At the LC-ωPBE-D3(BJ)/SMD//B3LYP-D4 level, the Ti-O bond-breaking reaction in wet etching of Ti silicate by aqueous H₃PO₄ (cluster model Ti(OSiH₃)₂(OH)-OSiH₃) (3 further explicit waters, etchant at 1 mol/L, a path on which the metal first binds the new group) (remark: this method missed its lab check; includes the metal's uptake of water; the metal may hold too few waters; forms with a further bridge, which can be much lower, were left out) shows a ΔG of the reactant complex vs. separated reactants (25 °C) of 0.3 kJ/mol, a ΔG of TS1 for Ti-O bond formation at 25 °C with respect to the separate reactants of 27.1 kJ/mol, a G(first intermediate) − G(separated reactants) at 25 °C (intermediate with the bond intact and a new non-water group on the metal) of -25.8 kJ/mol, a G_rel of intermediate 2 after coordination of a new non-water ligand to the metal and before bond cleavage (25 °C, reference: separated reactants) of -6.4 kJ/mol and a ΔG_PC relative to isolated reactants (T = 25 °C) of 0.3 kJ/mol.
At the ωB97M-V/SMD//B3LYP-D4 level, hydrolytic Hf–N bond cleavage with H₃O⁺ in acidic aqueous solution (oxidised hafnium nitride surface modelled as a HfF₃-NH₂ cluster) (3 further explicit waters, etchant at 1 mol/L, hydrolysis) (remark: this method missed its lab check; includes the metal's uptake of water; the metal may hold too few waters) shows a ΔG of the reactant complex vs. separated reactants (25 °C) of -168.7 kJ/mol, a Gibbs free energy of the TS relative to separated reactants, Hf-N cleavage with H transfer, at 25 °C of -125.5 kJ/mol and a ΔG_PC relative to isolated reactants (T = 25 °C) of -182.8 kJ/mol.
According to ωB97M-V/C-PCM//B3LYP-D4, the oxidative attack of aqueous H₂SO₅ on the Si–C bond of the Si(OH)F₂-CH₃ cluster used to model a low-κ organosilicate (3 further explicit waters, etchant at 1 mol/L, its parts already together, multistep oxidation) (remark: this method missed its lab check) has a ΔG of the reactant complex vs. separated reactants (25 °C) of 16.9 kJ/mol, a relative Gibbs free energy of TS1 (Si-O bond forming and 2 H transfers, 25 °C, separated reactants set to zero) of 59.9 kJ/mol, a G(adduct intermediate) − G(separated reactants) at 25 °C of 63.8 kJ/mol and a ΔG_PC relative to isolated reactants (T = 25 °C) of -317.1 kJ/mol.
At the ωB97M-V/C-PCM//B3LYP-D4 level, the aqueous cleavage of the Si-Ge bond of SiH-Ge at a corner of a ten-atom cage cut from silicon and capped with H, as on a (111) face, with Si elsewhere (a cluster model of SiGe) by HF2⁻ (3 further explicit waters, etchant at 1 mol/L, associative path) (remark: this method missed its lab check) shows a ΔG of the reactant complex vs. separated reactants (25 °C) of 36.6 kJ/mol, a ΔG of TS1 for Si-F bond formation at 25 °C with respect to the separate reactants of 57.9 kJ/mol, a Gibbs free energy of the first intermediate (adduct) relative to the separated reactants at 25 °C of 50.5 kJ/mol, a free energy of intermediate 2, with the bond cleaved and a new group on the centre, relative to the isolated reactants at 25 °C of 76.1 kJ/mol, a Gibbs free energy change at 25 °C from the isolated reactants to the third transition state (transfer of hydrogen) of 82.7 kJ/mol and a ΔG_PC relative to isolated reactants (T = 25 °C) of -20.5 kJ/mol.
According to PBE0-D3(BJ)/SMD//B3LYP-D4, the aqueous-phase hydrolysis of the Sc-O linkage by water in the Sc(OH)F(H₂O)-OSc(OH)₂(H₂O) cluster representing Sc₂O₃ (3 further explicit waters, in pure water, hydrolysis) (remark: this method missed its lab check; includes the metal's uptake of water; the metal may hold too few waters; forms with a further bridge, which can be much lower, were left out) has a ΔG of the reactant complex vs. separated reactants (25 °C) of -57.0 kJ/mol, a free energy change from the separate reactants to the Sc-O bond-breaking transition state at 25 °C of -24.2 kJ/mol and a ΔG_PC relative to isolated reactants (T = 25 °C) of -38.2 kJ/mol.
According to ωB97M-V/SMD//B3LYP-D4, the aqueous-phase reaction of F⁻ with SiH₂(SiH₃)-SiH₃ (Si cluster model) that breaks the Si-Si bond (4 further explicit waters, etchant at 1 mol/L, associative path) (remark: this method missed its lab check) has a ΔG of the reactant complex vs. separated reactants (25 °C) of 28.5 kJ/mol, a ΔG of TS1 for Si-F bond formation at 25 °C with respect to the separate reactants of 62.6 kJ/mol, a Gibbs free energy of the first intermediate (adduct) relative to the separated reactants at 25 °C of 49.6 kJ/mol, a Gibbs energy of the second transition state relative to the separated reactants (Si-O forms and Si-Si breaks, 25 °C) of 99.2 kJ/mol, a free energy of intermediate 2, with the bond cleaved and a new group on the centre, relative to the isolated reactants at 25 °C of 85.0 kJ/mol and a free energy of the third transition state (2 hydrogen transfers) relative to the isolated reactants at 25 °C of 102.8 kJ/mol.
At the DLPNO-CCSD(T)/CBS//B3LYP-D4 plus ωB97M-V/SMD solvation level, acid hydrolysis of the Si–C bond in the low-k organosilicate cluster model Si(OH)₃-CH₃ by aqueous H₃O⁺ (4 further explicit waters, etchant at 1 mol/L, dissociative path) (remark: this method missed its lab check; probably too high, as the hydronium must stay beside the bond) shows a ΔG of the reactant complex vs. separated reactants (25 °C) of 26.1 kJ/mol, a Gibbs energy of the first intermediate relative to the separated reactants (with the bond broken and nothing in its place, 25 °C) of 130.9 kJ/mol, a free energy of INT2 (bond broken, no replacement group bound) with respect to the isolated reactants at 25 °C of 135.5 kJ/mol and a ΔG_PC relative to isolated reactants (T = 25 °C) of -62.9 kJ/mol.
According to r2SCAN-D4/SMD//B3LYP-D4, the aqueous cleavage of the Si-Ge bond of Si(GeH3)(SiH3)(OH)-GeH3 (a cluster model of SiGe) by water (3 further explicit waters, in pure water, direct path with no adduct) (remark: this method missed its lab check) has a ΔG of the reactant complex vs. separated reactants (25 °C) of 10.0 kJ/mol, a Gibbs energy of the first transition state relative to the separated reactants (Si-O forms, Si-Ge breaks and 2 H transfers, 25 °C) of 77.3 kJ/mol, a relative free energy of the post-cleavage intermediate carrying a new group on its center (25 °C, sum of isolated reactants set to zero) of 62.3 kJ/mol, a G_rel of the 2nd TS (2 H transfers, T = 25 °C, zero at isolated reactants) of 56.2 kJ/mol and a ΔG_PC relative to isolated reactants (T = 25 °C) of -55.7 kJ/mol.